DFT results

PBE predicts that vaesite (NiS2) has a density of electronic states g(E) within roughly 0.4 eV on either side of the Fermi level of 0.734 states/eV per atom.